Computed values

Task: estimate the DFT (PBEsol) result for the V_Te^0 defect (5-fold site) in Y2PbTe4 [P-1, triclinic] (35-atom cell, from the pure elements).
Answer: formation enthalpy 2.79 eV

Q: What does MACE-MPA-0 (machine-learned potential) give for Al4GaB5P8As2 [Cm]?
A: The compression modulus is 92 GPa.

Task: estimate the WC result for the Cu_i^0 defect in BaPtBiO6 [P312, trigonal] (27-atom cell).
Answer: electronic density of states near the Fermi level (within about 0.4 eV) 0.312 states/eV per atom

Q: What does HSE06 hybrid DFT give for Ti6ZnGa [P4/mmm]?
A: The electronic density of states near the Fermi level (within about 0.4 eV) is 0.747 states/eV per atom.

Q: What does DFT (PBEsol) give for the (11-20) surface of Hf4C2SbAs [P-6m2] (5.1 Å film)?
A: The electron work function is 3.94 eV.

Q: What does DFT (PBEsol) give for KCr3S5 [C2/m] (remark: not the ground state; doubtful: it relaxed to a cell whose proportions differ from the given one's by over 8%)?
A: The maximum spin magnetic moment on a single atom is 2.783 μB.

Q: What does MS0 give for an AuAg4Al(010) slab [Cmmm, orthorhombic] (12.5 Å film) (remark: doubtful: the k-mesh, or the interpolation on it, may be too coarse)?
A: The electron work function is 4.32 eV.

Task: estimate the r2SCAN+rVV10 result for a La2CrAl3(10-10) slab [P63/mmc, hexagonal] (14.8 Å film).
Answer: total magnetic moment per atom 0.54 μB/atom

Task: estimate the DFT-LDA result for Cd2HgS2Se [Cmc21, orthorhombic].
Answer: ΔEf -0.58 eV/atom

Task: estimate the r2SCAN meta-GGA result for a neutral Cr vacancy in CrAl [Imma] (36-atom cell, Al-rich) (remark: doubtful: the cells may be in different spin or electronic states, so their differences needn't come from the stated change).
Answer: formation enthalpy -1.80 eV

Task: estimate the SCAN+rVV10 result for an ordered CdS0.6Se0.4(100) slab [Immm, orthorhombic] (7.7 Å film).
Answer: calculated band gap 0.48 eV

Task: estimate the PBEsol+DMFT result for Ta4Mo [R-3m, rhombohedral].
Answer: largest local d moment surviving at long times in the paramagnet 0.000 μB, instantaneous d-shell moment (maximum over sites) 1.719 μB and quasiparticle mass renormalization 1.014

Q: What does HSE06 hybrid DFT give for Ta2Pt2AlIn [P-4m2, tetragonal]?
A: The arithmetic mean of the Voigt and Reuss shear moduli is 85.69 GPa, the E_Hill is 222.8 GPa, the mixing energy relative to TaPtAl and TaPtIn in the F-43m structure is 5.020 meV atom⁻¹, the polycrystalline Poisson's ratio ν (Hill average) is 0.300, the speed of sound (longitudinal, polycrystalline) is 4.810 km s⁻¹ and the aggregate shear-wave velocity VS is 2.571 km s⁻¹.

Task: estimate the DFT (PBEsol) result for Pd substituting for Ni in UNi2P2 [I4/mmm] (1 in 10).
Answer: electronic density of states near the Fermi level (within about 0.4 eV) 1.330 states/eV per atom, spin polarisation in the vicinity of the Fermi level 40.88 %, total spin magnetic moment of the cell 8.223 μB and maximum spin magnetic moment on a single atom 1.378 μB

Q: What does HSE06 hybrid DFT give for a MoSn2O6(001) slab [P42/mnm, tetragonal] (14.6 Å film)?
A: The total magnetic moment per atom is 0.07 μB/atom.

Q: What does DFT (PBEsol) give for an Y6BiSe5(010) slab [C2/m, monoclinic] (6.1 Å film)?
A: The electron work function is 2.82 eV.